First-principles data

DFT (r2SCAN) gives As substituting for Si at the metastable form of the coincidence interface of Si-terminated NiSi2(111) with O-terminated α-quartz SiO2(0001) (solute in place of Si, 2.2 Å away from the interface plane, areal density one solute per 0.88 nm², 7:4 cell matching, rotation angle 19.1°, SiO2 in-plane strains of 2.4% and 2.4%) (remark: not checked against measurements; an idealized interface, with no sites tried inside the SiO2; the partner has distorted; the clean interface may be only metastable) a segregation energy from a substitutional site in bulk NiSi2 (negative if bound) of -0.87 eV.
PBEsol on r2SCAN+rVV10 geometries predicts that a short-circuited Rh(001)/PbZr0.5Ti0.5O3(001)/Rh(001) capacitor with a tetragonal P4mm film (17 cation monolayers, terminated by (Zr,Ti)O2 planes, ordered alloy, strained fcc Rh fitted to the film, sharp single-domain model) (remark: the same calculation in HSE06 missed its lab check; the electrode is strained by up to 6.0%) has an electron barrier (interface that the polarization points away from) of 1.20 eV, an electron barrier (interface that the polarization points toward) of 0.33 eV, a hole barrier (interface that the polarization points away from) of 1.20 eV and a hole barrier (interface that the polarization points toward) of 2.07 eV.
RPBE gives N diffusion along the coincidence interface of Mo(001) with TiN(001) (8:9 supercell match, relative rotation 45°, with the strain (-0.7% and -0.7%) applied to TiN) (remark: the same calculation in r2SCAN missed its lab check; an idealized interface) a segregation energy from its most stable site in bulk Mo (negative if bound) of -1.81 eV.
r2SCAN+rVV10//rev-vdW-DF2 predicts that CH3CH2I* → CH2CH2I* + H* on Mo(110) precovered with 4.5 N(CH3)2/nm² (A = 1.12 nm²) (remark: the same calculation in rev-vdW-DF2 missed its lab check on clean surfaces' barriers; the layer rearranges into a higher form than its reference, and a lower one may exist; a lower path, on which other bonds change too, may exist; the clean surface's value is doubtful; a reactant or product has no intact minimum) has an energy of the transition state less that on the clean surface, both relative to the gas of 1.89 eV.
B3LYP-D4/C-PCM with 12 explicit outer waters predicts that [Ce(C6H6NO6)(H2O)5](aq) (capped square antiprismatic, doublet, ligand bound by 1 amine N and 3 carboxyl O; ligand, in any protonation state: nitrilotriacetate) has a mean bond length from Ce to the ligand's carboxyl O of 2.490 Å, a mean bond length from Ce to the ligand's amine N of 2.787 Å, a mean bond length from Ce to water of 2.648 Å, a number of hydrogen bonds donated to the outer waters of 7 and a number of hydrogen bonds accepted from the outer waters of 8.
DD-RSH-CAM predicts that C_S in zincblende ZnS (remark: a charge may not be stable) has an emission width at 300 K (electron capture at charge 0) of 0.46 eV.
r2SCAN + T-matrix and Boltzmann transport predicts that C_N in wurtzite InN (neutral spin-1/2 defects at 1×10²⁰ cm⁻³, direction-averaged) (remark: this method missed its lab check; leaves out scattering by the defect's spin or reorientation; rough, as its electronic state depends on the k-points; sensitive to a small gap between the defect's levels) has a lattice thermal conductivity at 300 K (with only the defect's mass change) of 117 W/(m K) and a lattice thermal conductivity at 300 K (with only the defect's force-constant change) of 56.3 W/(m K).
DFT (r2SCAN) predicts that a Ga atom (bonded to 5 O at 1.86 to 2.02 Å) in amorphous In-Ga-Zn oxide (In:Ga:Zn = 1:4:1) (defect-free, quenched sample 7) (remark: such values missed their lab check; a learned potential made the glass) has a quadrupole coupling C_Q of ⁷¹Ga of 11.1 MHz and a field-gradient asymmetry η of 0.56.